First-principles data

PBEsol + transition-state theory with r2SCAN vibrations gives surface V_Ni on NiAl(110) (CsCl prototype, Al/Ni termination) (bulk-truncated surface) (remark: the same calculation in r2SCAN missed its lab check on pure metals' adatoms) a log10 of the defect's own diffusion coefficient in cm²/s at 300 °C (along [001]) of -19.0, a log10 of the surface mass-transport diffusivity δD in cm³/s at 100 °C (along [001], stoichiometric crystal) of -45.7, a log10 of the surface mass-transport diffusivity δD in cm³/s at 300 °C (along [001], stoichiometric crystal) of -32.9 and a log10 of the surface mass-transport diffusivity δD in cm³/s at 400 °C (along [001], stoichiometric crystal) of -29.3. RPBE + transition-state theory with r2SCAN vibrations gives Al on W's site paired with one W vacancy in Al5W (space group P6322) (remark: the same calculation in r2SCAN missed its lab check on diffusion in compounds; its lowest form is Al vacancy plus 2 × Al on W's site) a log10 of the defect's own diffusion coefficient in cm²/s at 300 °C (along c) of -37.4. PBEsol + transition-state theory with r2SCAN vibrations predicts that a V_Si center in nickel monosilicide (NiSi) (space group Pnma) (remark: the same calculation in r2SCAN missed its lab check on diffusion in compounds) has a log10 of the defect's own diffusion coefficient in cm²/s at 300 °C (along b) of -10.6. RPBE + transition-state theory with r2SCAN vibrations gives Ru_Al-V_Al pair in Ru2Al3 (space group I4/mmm) (remark: the same calculation in r2SCAN missed its lab check on diffusion in compounds; its lowest form is Ru vacancy plus 2 × Ru on Al's site; uses lower magnetic states in which it wasn't relaxed) a log10 of the defect's own diffusion coefficient in cm²/s at 300 °C (in the basal plane) of -11.6. RPBE + transition-state theory with r2SCAN vibrations predicts that the Al adatom on Al/Rh-terminated CsCl-type RhAl(110) (ideal cut) (remark: the same calculation in r2SCAN missed its lab check on pure metals' adatoms) has a log10 of the defect's own diffusion coefficient in cm²/s at 300 °C (across [001]) of -7.7, a log10 of the surface mass-transport diffusivity δD in cm³/s at 100 °C (across [001], stoichiometric crystal) of -30.0, a log10 of the surface mass-transport diffusivity δD in cm³/s at 300 °C (across [001], stoichiometric crystal) of -23.2 and a log10 of the surface mass-transport diffusivity δD in cm³/s at 400 °C (across [001], stoichiometric crystal) of -21.3. PBEsol + transition-state theory with r2SCAN vibrations gives an Al_i center in Al3Lu (space group Pm-3m) (remark: the same calculation in r2SCAN missed its lab check on diffusion in compounds; the barrier is too low for transition-state theory) a log10 of the defect's own diffusion coefficient in cm²/s at 300 °C of -3.6. PBEsol + transition-state theory with r2SCAN vibrations gives Zr vacancy in ZrSi (space group Cmcm) (remark: the same calculation in r2SCAN missed its lab check on diffusion in compounds; a lower path may exist) a log10 of the defect's own diffusion coefficient in cm²/s at 300 °C (along c) of -30.7. PBEsol + transition-state theory with r2SCAN vibrations gives a V_Zr center in ZrAl (space group Cmcm) (remark: the same calculation in r2SCAN missed its lab check on diffusion in compounds; its lowest form is Al vacancy plus Al on Zr's site) a log10 of the defect's own diffusion coefficient in cm²/s at 300 °C (along a) of -17.0. r2SCAN + transition-state theory with r2SCAN vibrations gives a V_Pt center in Pt2Al3 (space group P-3m1) (remark: this method missed its lab check on diffusion in compounds) a log10 of the defect's own diffusion coefficient in cm²/s at 300 °C (in the basal plane) of -25.3. PBEsol + transition-state theory with r2SCAN vibrations predicts that the Si vacancy on Ni/Si-terminated fluorite NiSi2(331) (non-reconstructed surface, lowest-γ termination) (remark: the same calculation in r2SCAN missed its lab check on pure metals' adatoms; this ideal face wouldn't be stable in equilibrium) has a log10 of the defect's own diffusion coefficient in cm²/s at 300 °C (across [-110]) of -14.3. RPBE + transition-state theory with r2SCAN vibrations gives a V_Y center in yttrium monosilicide (YSi) (space group Cmcm) (remark: the same calculation in r2SCAN missed its lab check on diffusion in compounds) a log10 of the defect's own diffusion coefficient in cm²/s at 300 °C (along c) of -19.4. RPBE + transition-state theory with r2SCAN vibrations predicts that Mo_Al-V_Al pair in Al8Mo3 (space group C2/m) (β = 101°) (remark: the same calculation in r2SCAN missed its lab check on diffusion in compounds; a lower path may exist) has a log10 of the defect's own diffusion coefficient in cm²/s at 300 °C (along a) of -19.6.